Computed values

YGa2N3 (space group Cm), at 2.5 GPa by DFT (PBE) → volume 14 Å³/atom
trigonal MgCd<sub>2</sub>SnO<sub>4</sub> (space group P3m1, trigonal) by MACE-MPA-0 (machine-learned potential) → lowest optical phonon at the zone centre (negative if imaginary) 26.65 cm⁻¹
trigonal TiMoN<sub>2</sub> (space group P-3m1, trigonal) by DFT (r2SCAN) → density of states within about 0.2 eV of the Fermi level 0.266 states/eV per atom
cubic WO<sub>3</sub> by DFT (PBE) → shear modulus (Hill average) 126.9 GPa, Young's modulus (Hill average) 322.1 GPa, elastic constant C11 610.0 GPa, elastic constant C12 43.26 GPa, elastic constant C44 69.10 GPa
Pb2SeSO6 (space group Pm), biaxially strained by +2% in the (010) plane, cell otherwise fixed by DFT (PBEsol) → computed band gap 2.9 eV
Sc2AlP3 (space group P-6m2), at 5 GPa by LDA (VWN) → density of states within about 0.2 eV of the Fermi level 0.198 states/eV per atom
hexagonal TaNbCo<sub>3</sub>Cu<sub>3</sub> (space group P-6m2, hexagonal), (11-20) biaxial strain, ε<sub>∥</sub> = +2.4%, ε<sub>⊥</sub> = 0 by DFT (PBEsol) → density of states within about 0.2 eV of the Fermi level 0.838 states/eV per atom, energy relative to the unstrained cell 21.34 meV/atom, mean in-plane stress, positive in tension 10.97 GPa
orthorhombic CsHgSbSe<sub>3</sub> (space group Cmc2<sub>1</sub>, orthorhombic), (100) plane strained biaxially by -1% by PBE0@PBE → computed band gap 2.2 eV; vs observed: unstrained CsHgSbSe3 (orthorhombic): band gap = 1.65 eV
tetragonal ordered ZnSe<sub>0.5</sub>S<sub>0.5</sub> (space group P-4m2, tetragonal), (001) biaxial strain, ε<sub>∥</sub> = +2%, ε<sub>⊥</sub> = 0 by DFT (PBE) → lowest optical phonon at the zone centre (negative if imaginary) 71.62 cm⁻¹
monoclinic TaSbO<sub>5</sub> (space group Pm, monoclinic) by DFT (PBE) → lowest optical phonon at the zone centre (negative if imaginary) 55.83 cm⁻¹
Zr3N2O3 (space group Cmcm) by DFT (PBEsol) → volume 14 Å³/atom
orthorhombic BaPbTi<sub>2</sub>O<sub>6</sub> (space group Amm2, orthorhombic) by GW (G₀W₀@PBE) → computed smallest direct gap 3.611 eV